Calculated properties

amorphous InGaZnO4 with a low mass density of 5.53 g cm⁻³, O atom (neighbours In at 2.09 Å (which has 5 O), In at 2.14 Å (4 O), In at 2.21 Å (5 O), In at 2.21 Å (6 O)), defect-free, quenched sample 7
functional: DFT-r2SCAN
remark: not checked against measurements; a learned potential made the glass
initial-state O 1s core-level binding energy shift relative to the O average in the defect-free film: 0.08 eV

amorphous 1:3:2 indium-gallium-zinc oxide, O atom (bonded to 1 Ga and 3 Zn; 3.54 Å from the defect) at an O vacancy holding one H (charge -1; as H on metal; the missing O was bonded to 1 In and 2 Ga; nearest metals Ga at 1.8 Å, Ga at 2.0 Å, Ga at 2.8 Å, In at 3.0 Å and Zn at 3.3 Å)
functional: DFT-r2SCAN
remark: not checked against measurements; a learned potential made the glass; metals trap two of the electrons, and in HSE06 such forms are almost never as stable as charge +1; includes a lasting rearrangement of the glass; without the cell's charged background, about 0.2 eV higher per unit of positive charge; with the core hole its sign may differ
initial-state O 1s core-level binding energy shift relative to the O average in the defect-free film: 0.36 eV
defect-induced initial-state shift in the O 1s binding energy of the same atom: -0.23 eV

amorphous In-Zn mixed oxide with a molar In-to-Zn ratio of 1:5, O atom (bonded to 1 In and 3 Zn; 2.57 Å from the defect) at an O vacancy holding one H (charge +1; as H on metal; the missing O was bonded to 1 In and 3 Zn; nearest metals Zn at 1.9 Å, Zn at 2.0 Å, In at 2.4 Å, Zn at 2.8 Å and Zn at 3.1 Å)
functional: DFT-r2SCAN
remark: not checked against measurements; a learned potential made the glass; without the cell's charged background, about 0.2 eV higher per unit of positive charge; with the core hole its sign may differ
initial-state O 1s core-level binding energy shift relative to the O average in the defect-free film: 0.38 eV
defect-induced initial-state shift in the O 1s binding energy of the same atom: 0.30 eV

amorphous 4:2:3 indium-gallium-zinc oxide, O atom (bonded to 2 In and 1 Zn; 3.17 Å from the defect) at interstitial H (charge +1; as a hydroxyl; nearest metals Zn at 2.4 Å, In at 2.4 Å, In at 2.7 Å, In at 2.8 Å and In at 3.0 Å)
functional: DFT-r2SCAN
remark: not checked against measurements; a learned potential made the glass; without the cell's charged background, about 0.2 eV higher per unit of positive charge; with the core hole its sign may differ
initial-state O 1s core-level binding energy shift relative to the O average in the defect-free film: -0.45 eV
defect-induced initial-state shift in the O 1s binding energy of the same atom: 0.18 eV

amorphous 2:1:1 indium-gallium-zinc oxide, O atom (bonded to 2 In, 1 Ga and 1 Zn; 3.60 Å from the defect) at an O vacancy (charge 0; the missing O was bonded to 3 In and 1 Zn; nearest metals Zn at 1.8 Å, In at 1.9 Å, In at 2.1 Å, In at 2.2 Å and In at 3.6 Å)
functional: DFT-r2SCAN
remark: not checked against measurements; a learned potential made the glass; includes a lasting rearrangement of the glass; with the core hole its sign may differ
initial-state O 1s core-level binding energy shift relative to the O average in the defect-free film: 0.40 eV
defect-induced initial-state shift in the O 1s binding energy of the same atom: -0.20 eV

am-Ga2O3, O atom (bonded to 3 Ga; 2.79 Å from the defect) at interstitial H (charge -1; as a hydroxyl; nearest metals Ga at 2.4 Å, Ga at 2.6 Å, Ga at 2.7 Å, Ga at 2.8 Å and Ga at 2.9 Å)
functional: DFT-r2SCAN
remark: not checked against measurements; a learned potential made the glass; metals trap two of the electrons, and in HSE06 such forms are almost never as stable as charge +1; includes a lasting rearrangement of the glass; without the cell's charged background, about 0.2 eV higher per unit of positive charge; with the core hole its sign may differ
initial-state O 1s core-level binding energy shift relative to the O average in the defect-free film: -0.39 eV
defect-induced initial-state shift in the O 1s binding energy of the same atom: 0.05 eV

amorphous 5:1:3 indium-gallium-zinc oxide, O atom (bonded to 2 In and 2 Zn; 3.59 Å from the defect) at interstitial H (charge +1; as a hydroxyl; nearest metals Zn at 2.2 Å, Ga at 2.5 Å, In at 2.7 Å, In at 2.7 Å and In at 2.7 Å)
functional: DFT-r2SCAN
remark: not checked against measurements; a learned potential made the glass; the structure isn't a minimum in HSE06; without the cell's charged background, about 0.2 eV higher per unit of positive charge; with the core hole its sign may differ
initial-state O 1s core-level binding energy shift relative to the O average in the defect-free film: 0.35 eV
defect-induced initial-state shift in the O 1s binding energy of the same atom: 0.00 eV

amorphous 2:1:2 indium-gallium-zinc oxide, O atom (bonded to 1 In, 1 Ga and 2 Zn; 3.79 Å from the defect) at interstitial H (charge -1; as a hydroxyl; nearest metals Zn at 2.4 Å, Ga at 2.5 Å, Ga at 2.6 Å, In at 2.8 Å and Ga at 2.8 Å)
functional: DFT-r2SCAN
remark: not checked against measurements; a learned potential made the glass; the structure isn't a minimum in HSE06; it may ionize in a larger cell; metals trap two of the electrons, and in HSE06 such forms are almost never as stable as charge +1; includes a lasting rearrangement of the glass; without the cell's charged background, about 0.2 eV higher per unit of positive charge; with the core hole its sign may differ
initial-state O 1s core-level binding energy shift relative to the O average in the defect-free film: 0.17 eV
defect-induced initial-state shift in the O 1s binding energy of the same atom: 0.14 eV

amorphous 1:2:1 indium-gallium-zinc oxide, O atom (bonded to 2 Ga and 1 Zn; 3.06 Å from the defect) at an O vacancy (charge +2; the missing O was bonded to 2 In and 1 Ga; nearest metals In at 2.4 Å, Ga at 2.6 Å, Ga at 2.8 Å, In at 3.0 Å and Ga at 3.2 Å)
functional: DFT-r2SCAN
remark: not checked against measurements; a learned potential made the glass; without the cell's charged background, about 0.2 eV higher per unit of positive charge; with the core hole its sign may differ
initial-state O 1s core-level binding energy shift relative to the O average in the defect-free film: 0.51 eV
defect-induced initial-state shift in the O 1s binding energy of the same atom: 0.20 eV

amorphous In-Zn mixed oxide with a molar In-to-Zn ratio of 1:1, O atom (bonded to 2 In and 2 Zn; 3.98 Å from the defect) at an O vacancy holding two H (charge 0; as two H on metals; the missing O was bonded to 4 In; nearest metals In at 2.1 Å, In at 2.2 Å, In at 2.2 Å, In at 2.3 Å and Zn at 3.5 Å)
functional: DFT-r2SCAN
remark: not checked against measurements; a learned potential made the glass; with the core hole its sign may differ
initial-state O 1s core-level binding energy shift relative to the O average in the defect-free film: 0.04 eV
defect-induced initial-state shift in the O 1s binding energy of the same atom: -0.08 eV

amorphous 10:1:1 indium-gallium-zinc oxide, O atom (bonded to 3 In; to 3 In and 1 Ga without the defect; 1.90 Å from the defect) at an O vacancy (charge +2; the missing O was bonded to 4 In; nearest metals In at 2.1 Å, In at 2.3 Å, In at 2.7 Å, In at 2.9 Å and In at 3.2 Å)
functional: DFT-r2SCAN
remark: not checked against measurements; a learned potential made the glass; without the cell's charged background, about 0.2 eV higher per unit of positive charge; with the core hole its sign may differ
initial-state O 1s core-level binding energy shift relative to the O average in the defect-free film: -0.69 eV
defect-induced initial-state shift in the O 1s binding energy of the same atom: -0.42 eV

amorphous Ga-Zn mixed oxide with a molar Ga-to-Zn ratio of 1:5, O atom (bonded to 1 Ga and 3 Zn; 3.53 Å from the defect) at an O vacancy holding two H (charge +2; as one H on metal and a hydroxyl; the missing O was bonded to 2 Ga and 1 Zn; nearest metals Ga at 1.4 Å, Zn at 1.9 Å, Ga at 2.3 Å, Zn at 3.6 Å and Zn at 3.6 Å)
functional: DFT-r2SCAN
remark: not checked against measurements; a learned potential made the glass; includes a lasting rearrangement of the glass; without the cell's charged background, about 0.2 eV higher per unit of positive charge; with the core hole its sign may differ
initial-state O 1s core-level binding energy shift relative to the O average in the defect-free film: 0.02 eV
defect-induced initial-state shift in the O 1s binding energy of the same atom: -0.23 eV